Calculated properties

SrMg2Ag4, (100)-oriented film, about 11 Å thick (on the ordered crystal's own axes), with Pd for the outermost Ag by DFT-LDA (remark: doubtful) => density of states within about 0.2 eV of the Fermi level 0.349 states/eV per atom
Ti3AlC in R-3m, no. 166, Mo at the Al position (Mo_Al), 1 in 7 by DFT (r2SCAN) => lattice constant a 5.899 Å, lattice constant c 7.229 Å, mean distance from the doped site to its 12 nearest neighbours 2.913 Å, change in volume per atom 0.352 %
Hf2Zr2S3O3 in Cm, no. 8 by MACE-MPA-0 (machine-learned potential) => shear modulus (Hill average) 39.83 GPa, Young's modulus (Hill average) 102.0 GPa, highest zone-centre vibration of the computed cell 391.8 cm⁻¹, Poisson's ratio (Hill average) 0.281, longitudinal speed of sound in a polycrystal 4.265 km/s, transverse speed of sound in a polycrystal 2.355 km/s
SnTaO3 in C2, (100) surface, 5.2 Å film by DFT (r2SCAN) => surface energy 0.7 J/m²
Ir2CoZn, (110)-oriented film, about 8 Å thick by DFT-LDA => net moment 0.3 μB per atom
HfPd3 in R-3m, no. 166, (0001) facet, 4.6 Å film by TM => density of states within about 0.2 eV of the Fermi level 0.597 states/eV per atom
NiAl in I41/amd by DFT-LDA => density of states within about 0.4 eV of the Fermi level 0.273 states/eV per atom
Ca2Ni2GaC in Immm, no. 71, (100) facet, 8.0 Å film by TASK => density of states within about 0.2 eV of the Fermi level 0.654 states/eV per atom
pyrite-type GeN2, Bi at the Ge position (Bi_Ge), 1 in 8 by optB88-vdW (remark: doubtful: it includes the strain energy of another functional's geometry) => substitution energy 4.3 eV
Al7NAs6 in R3, no. 146, neutral Al vacancy (V_Al) (site 3 of 3), 42-atom cell by hybrid DFT (HSE06) (remark: doubtful) => net spin moment of the cell 2.999 μB
Au5Zn4Al in P4/mmm, (110) surface, 4.5 Å film by HISS => work function 4.7 eV
KCuFCl2 in I4/mcm, no. 140, (100) facet, 13.9 Å film by DFT (PBEsol) => density of states within about 0.2 eV of the Fermi level 0.227 states/eV per atom
Cs2GeCl4Br2 in I4/mmm, (101) surface, 11.9 Å film by hybrid DFT (HSE06) => electron affinity 3.9 eV
TaTi4C5 in I4/m, no. 87, (001) facet, 6.5 Å film by DFT (PBEsol) => surface energy 1.9 J/m²
B4CO4 in I-4, no. 82, (110) facet, 16.1 Å film by HISS => calculated smallest direct gap 7.243 eV
Zr6PdIn in I4/mmm, no. 139, (100) facet, 11.0 Å film by WC => density of states within about 0.2 eV of the Fermi level 1.227 states/eV per atom
Hf3Ge2 in P4/mbm, no. 127, Mg at the Hf position (Mg_Hf) (4-fold site), 1 in 18 by DFT (r2SCAN) => substitution energy 1.0 eV
SnGe3 in R-3, no. 148 by DFT-LDA => calculated band gap 0.0 eV
Zr2CoGe2 in C2/m, no. 12 by DFT (PBEsol) => density of states within about 0.2 eV of the Fermi level 0.612 states/eV per atom
CaRu2O6 in P-31m, no. 162, (11-20) facet, 10.4 Å film by DFT-LDA => electron affinity 5.3 eV
Co3Pd2Ni3 in R3m, no. 160 by PET-OMat-S (machine-learned potential) (remark: without LO-TO splitting) => top optical phonon 278 cm⁻¹
NiPdAuZn in Pmmm, no. 47 by DFT (PBEsol) => volume 14 Å³ per atom
Hf2ZrN in Pnna, no. 52, (100) facet, 11.1 Å film by hybrid DFT (HSE06) => calculated band gap 0.0 eV
CaBi2S4, sheet by DFT (r2SCAN) => electron affinity 4.8 eV
InGaS2 in C2/c, no. 15 by DFT (r2SCAN) => lattice constant a 9.923 Å, lattice constant b 8.234 Å, lattice constant c 5.992 Å, density 4.153 g/cm³, mean distance to the nearest neighbour 2.450 Å, β of the conventional cell 125.7 °
RbNa2SbO4 in I-42m, no. 121, (100) facet, 14.9 Å film by hybrid DFT (HSE06) => surface energy 0.5 J/m²
Hg3In2GaTe3I3 in P31m, no. 157 by rVV10 => energy of formation -0.4 eV per atom
Sr5Bi2O2 in P4/mmm, Cl substituting for O, 1 in 8 by r²SCAN+D3(BJ) => substitution energy 2.1 eV
Ag2La4HgSn in Pmmm by DFT (r2SCAN) => density of states within about 0.4 eV of the Fermi level 0.907 states/eV per atom
RuPt2 in I4/mmm, no. 139, (001) facet, 5.8 Å film by WC (remark: doubtful) => density of states within about 0.2 eV of the Fermi level 1.425 states/eV per atom
In2TeS in R3m, no. 160 by TASK => mean electron mass 0.21 electron masses
V5W4 in I4/mmm, no. 139 by PET-MAD-S 1.6 (machine-learned potential) => shear modulus (Hill average) 68.86 GPa, Young's modulus (Hill average) 184.5 GPa, elastic constant C11 302.8 GPa, elastic constant C12 138.9 GPa, elastic constant C13 133.0 GPa, elastic constant C33 307.3 GPa